Compound & Space group & Case & Method & Remark & Result \\
\hline
α-GaN & - & nitrogen on the gallium site, overall spin moment 1 μB when the defect charge is -1, 2 μB when it is -2 & r2SCAN meta-GGA & the spin is unsure; such barriers missed their lab check, and real ones can be far lower & ΔE$_{b}$ for electron capture, q = -1 (classical, from potential energy curves along the configuration coordinate) 0.09 eV; Marcus electron-capture barrier, q = -1 0.09 eV; activation barrier for capture of a hole at charge -2, Marcus model 0.90 eV \\
m-HfO$_{2}$ & - & rhenium-on-hafnium substitution, M$_{tot}$ = 3 μ_B at q = -2, M$_{tot}$ = 2 μ_B at q = -3, metastable state at q = -3 & HSE06 hybrid DFT & one charge is never the lowest (negative U); the spin is unsure; such barriers missed their lab check, and real ones can be far lower & ΔE$_{b}$ for electron capture, q = -2 (classical, from potential energy curves along the configuration coordinate) 0.14 eV; Marcus electron-capture barrier, q = -2 0.14 eV \\
diamond cubic Si & Fd-3m & S on Si's site next to interstitial Ni, net spin 1 μB at charge +1 and 0 μB at charge 0, in a metastable form at charge +1 & DD-r2SCAN & it has rearranged away from the named sites; from an extrapolated curve; such barriers missed their lab check, and real ones can be far lower & height of the crossing point above the initial-state minimum in the configuration coordinate diagram, hole capture at q = 0 0.18 eV \\
monoclinic ZrO$_{2}$ & P2$_{1}$/c, #14 & hydrogen interstitial defect, M$_{tot}$ = 1 μ_B at q = 0, M$_{tot}$ = 0 μ_B at q = -1, metastable state at q = 0 & DD-r2SCAN & one charge is never the lowest (negative U); the host also self-traps holes; such barriers missed their lab check, and real ones can be far lower & height of the crossing point above the initial-state minimum in the configuration coordinate diagram, hole capture at q = -1 0.53 eV; activation barrier for capture of a hole at charge -1, Marcus model 0.19 eV \\